Calculations on HfZrSi2O8 (Amm2) with DFT (PBEsol) yield a reciprocal of the direction-averaged inverse hole effective mass of 1.411 m₀.